First-principles data

| Compound | Space group | System | Functional | Remark | Electrical resistivity at 300 K [micro-ohm cm] |
|---|---|---|---|---|---|
| CoCuW2P4 | No. 164 | - | PBEsol | - | 32.5 |
| ZrTiN2 | No. 51 | - | PBEsol | - | 22.9 |
| BaCu2Al3 | P6/mmm | - | PBEsol | - | 18.5 |
| GaAlNAs | No. 156 | at 6 GPa | r2SCAN | - | 42.9 |
| Ti2NiAu | No. 99 | - | PBEsol | - | 22.3 |
| HfNb2TaC4 | No. 10 | - | PBEsol | - | 20.6 |
| V6RhPd | No. 200 | - | r2SCAN | - | 82.2 |
| Ti2NP | No. 194 | - | r2SCAN | - | 21.5 |
| ZrAgZn | No. 187 | - | PBEsol | - | 37.1 |
| WAl2 | No. 63 | - | r2SCAN | - | 32.6 |
| CaRu2SiGe | No. 107 | - | r2SCAN | - | 22.9 |
| VRh3 | P63/mmc | - | PBEsol | - | 11.5 |
| VTa3CN3 | No. 156 | - | r2SCAN | - | 32.9 |
| W3Ti | No. 40 | - | r2SCAN | - | 87.5 |
| Rh3Zn | No. 221 | - | PBEsol | - | 19.2 |
| Ba3Sr | No. 123 | - | r2SCAN | - | 46.1 |
| LaIr2Al2 | I4/mmm | on the lattice of LaIr2Ga2 | r2SCAN | - | 19.2 |
| La2RuGe | No. 38 | - | r2SCAN | - | 91.0 |
| Sc2C | No. 227 | - | PBEsol | doubtful | 61.5 |
| HfNbMo2 | Fm-3m | - | PBEsol | - | 10.6 |
| CaPtP | No. 187 | - | PBEsol | - | 22.6 |
| Ni2InSn | No. 123 | - | PBEsol | - | 19.3 |
| Ti2MoZn3 | No. 123 | - | r2SCAN | doubtful | 24.0 |
| Ta2MoSi2 | P4/mbm | - | r2SCAN | - | 42.8 |
| Sc3TiSn2N2 | P3m1 | - | r2SCAN | - | 20.8 |
| ZrTiC2 | No. 59 | - | r2SCAN | - | 19.6 |
| Ta5V | Cmmm | - | r2SCAN | - | 24.2 |
| Pt5Cu | No. 123 | - | PBEsol | - | 12.4 |
| MoAl5 | No. 167 | - | r2SCAN | - | 20.5 |
| Ti4AuAsC2 | No. 187 | on the lattice of Ti4AuAsN2 | r2SCAN | - | 55.5 |
| Nb3Pd | No. 223 | - | PBEsol | doubtful | 244.2 |
| MoP | No. 187 | +1.5% biaxial strain in the (0001) plane | r2SCAN | - | 12.0 |